DFT results

When a (110)-oriented slab of Ni₄PtFeMn₄ (film thickness ~9 Å, plane indexed on the ordered lattice, Cr replacing the outermost Mn atoms) is calculated with HISS, the calculated electronic band gap is 0.0 eV.